Computed values

In2Al2N3P (Cm, No. 8), +1% uniaxial strain parallel to [001] by PET-OMat-S+D3(BJ) (machine-learned potential) -> strain energy 0.689 meV/atom, stress along the uniaxial loading direction (positive for tension) 1.520 GPa
Cs2ZrCl6 (cesium hexachlorozirconate) (P-3m1, No. 164), +1.5% uniaxial strain parallel to [1-100] by PBEsol -> strain energy 0.488 meV/atom, stress along the uniaxial loading direction (positive for tension) 0.340 GPa
stannite Cu2CdSnS4 (I-42m), +3.6% uniaxial strain along [100] by r²SCAN -> strain energy 3.714 meV/atom, stress along the uniaxial loading direction (positive for tension) 1.643 GPa
BaCaMgTe3 (Cmcm, No. 63), +3% equibiaxial strain in (100) by PET-OMat-S (machine-learned potential) -> strain energy 6.873 meV/atom, avg. in-plane stress (+ = tension) 0.968 GPa
B2PAs (P-4m2, No. 115), [100], [001] shear strain component = +4.5% by r²SCAN -> strain energy 13.99 meV/atom, shear stress τ 7.883 GPa
rhombohedral lanthanum aluminum oxide (R-3c, No. 167), +2% uniaxial strain parallel to [11-20] by PET-MAD-S 1.6 (machine-learned potential) -> strain energy 4.035 meV/atom, stress along the uniaxial loading direction (positive for tension) 5.942 GPa
As2Se3 (arsenic(III) selenide) (P-3m1, No. 164), +1.6% equibiaxial strain in (0001) by rev-vdW-DF2 -> strain energy 4.269 meV/atom, avg. in-plane stress (+ = tension) 1.730 GPa
rocksalt aluminium nitride, -1.5% (111) biaxial strain, out-of-plane dimension fixed by vdW-DF-C09 -> strain energy 8.581 meV/atom, avg. in-plane stress (+ = tension) -11.45 GPa
ordered Ga0.8Al0.2Sb (Imm2, No. 44), [001], [010] shear strain component = +6.75% by MACE-MPA-0 (machine-learned potential) -> strain energy 14.98 meV/atom, shear stress τ 2.360 GPa
VCr3B2 (Fmm2, No. 42), +1.6% uniaxial strain parallel to [001] by PET-OMat-S (machine-learned potential) -> strain energy 2.953 meV/atom, stress along the uniaxial loading direction (positive for tension) 5.998 GPa
CaTlSbBr2Cl4 (C2), -3% uniaxial strain along [001] by r²SCAN -> strain energy 0.938 meV/atom, stress along the uniaxial loading direction (positive for tension) -0.297 GPa
KGaSnS4 (I-4, No. 82), +1.5% equibiaxial strain in (001) by PET-MAD-S 1.6 (machine-learned potential) -> strain energy 1.690 meV/atom, avg. in-plane stress (+ = tension) 0.633 GPa
Hg2ZnSeTe2 (Imm2, No. 44), ε = -3.6% along [100], all other strain components zero by LDA -> strain energy 10.26 meV/atom, stress along the uniaxial loading direction (positive for tension) -3.097 GPa
Ag2TeI4 (I4/m, No. 87), -1.6% equibiaxial strain in (100) by PBEsol -> strain energy 1.649 meV/atom, avg. in-plane stress (+ = tension) -0.480 GPa
L12 FePd3 (Pm-3m), +3% biaxial strain in the (110) plane by SevenNet-l3i5 (machine-learned potential) -> strain energy 25.01 meV/atom, avg. in-plane stress (+ = tension) 9.026 GPa
NaLiZrSe3 (C2/m, No. 12), -1.6% equibiaxial strain in (001) by PET-MAD-S 1.6 (machine-learned potential) -> strain energy 3.219 meV/atom, avg. in-plane stress (+ = tension) -1.476 GPa
RbLiBr2 (Immm), +1.5% uniaxial strain along [100] by vdW-DF2 -> strain energy 0.444 meV/atom, stress along the uniaxial loading direction (positive for tension) 0.333 GPa
Ba2ZrTiN4 (P4mm, No. 99), -1.2% equibiaxial strain in (001) by LAK -> strain energy 3.270 meV/atom, avg. in-plane stress (+ = tension) -2.486 GPa
2H-tungsten disulphide, +1% uniaxial strain parallel to [11-20] by PET-OMAD-S+D3(BJ) (machine-learned potential) -> strain energy 1.232 meV/atom, stress along the uniaxial loading direction (positive for tension) 2.371 GPa
half-Heusler NbIrSn, -1.6% equibiaxial strain in (001) by PBEsol -> strain energy 9.416 meV/atom, avg. in-plane stress (+ = tension) -4.572 GPa
SbNbO4 (Cmc21), -0.8% biaxial strain in the (001) plane by PBEsol -> strain energy 1.217 meV/atom, avg. in-plane stress (+ = tension) -1.780 GPa
Mg2SnSiN4 (I-42m, No. 121), -1.5% uniaxial strain parallel to [100] by r²SCAN -> strain energy 0.964 meV/atom, stress along the uniaxial loading direction (positive for tension) -1.660 GPa
ordered In0.5Al0.5N (R3m, No. 160), +1.6% (10-10) biaxial strain, out-of-plane dimension fixed by PET-OMat-S (machine-learned potential) -> strain energy 7.557 meV/atom, avg. in-plane stress (+ = tension) 5.539 GPa
ordered Ba0.25Ca0.75S (Cmmm, No. 65), [001], [100] shear strain component = +3% by PBEsol -> strain energy 3.584 meV/atom, shear stress τ 1.551 GPa